DFT results

Crystal  System  Theory  Remark  Result
amorphous Ga-Zn oxide (Ga:Zn = 1:5)  O atom (bonded to 1 Ga and 3 Zn; 3.80 Å from the defect) at an O vacancy (charge +2; the missing O was bonded to 1 Ga and 2 Zn; nearest metals Zn at 2.2 Å, Zn at 2.3 Å, Ga at 2.7 Å, Ga at 3.1 Å and Zn at 3.3 Å)  LAK on r2SCAN geometries  such values missed their lab check; a learned potential made the glass; includes a lasting rearrangement of the glass  electric quadrupole coupling constant C_Q of the O-17 nucleus 2.32 MHz
amorphous InGaZnO_x (In/Ga/Zn molar ratio 3/2/1)  O atom (neighbours Ga at 1.85 Å (which has 4 O), Zn at 1.94 Å (4 O), In at 2.24 Å (5 O); 2.51 Å from the defect) at an O vacancy with one H 2.8 Å away (charge -1; as H on metal; the missing O was bonded to 4 In; the metals nearest to the vacant site are In at 1.7 Å, In at 2.0 Å, In at 2.2 Å, In at 2.4 Å and Ga at 3.4 Å)  r²SCAN  such values missed their lab check; a learned potential made the glass; it may ionize in a larger cell; metals trap two of the electrons, and in HSE06 such forms are almost never as stable as charge +1  electric quadrupole coupling constant C_Q of the O-17 nucleus 5.78 MHz; electric field gradient asymmetry parameter 0.57
amorphous InGaZnO_x (In/Ga/Zn molar ratio 5/1/3)  O atom (bonded to 1 In and 3 Zn; 3.36 Å from the defect) at an O vacancy (charge 0; the missing O was bonded to 2 In, 1 Ga and 1 Zn; nearest metals In at 1.7 Å, In at 1.9 Å, Zn at 2.6 Å, Ga at 3.2 Å and Ga at 3.3 Å)  LAK on r2SCAN geometries  such values missed their lab check; a learned potential made the glass  electric quadrupole coupling constant C_Q of the O-17 nucleus 2.37 MHz
amorphous InGaZnO_x (In/Ga/Zn molar ratio 4/2/3)  O atom (bonded to 3 In; 2.90 Å from the defect) at an O vacancy with one H 2.8 Å away (charge -1; as H on metal; the missing O was bonded to 3 In; the metals nearest to the vacant site are In at 1.9 Å, In at 2.0 Å, In at 2.5 Å, In at 3.1 Å and In at 3.2 Å)  LAK on r2SCAN geometries  such values missed their lab check; a learned potential made the glass; metals trap two of the electrons, and in HSE06 such forms are almost never as stable as charge +1  electric quadrupole coupling constant C_Q of the O-17 nucleus 4.75 MHz